| Compound | Symmetry | System | Functional | Calculated band-gap energy [eV] |
|---|---|---|---|---|
| Sr3La2O5Te | P4/mmm | - | HSE | 1.6 |
| AcKSe2 | R-3m | -1% (0001) biaxial strain | HSE | 3.3 |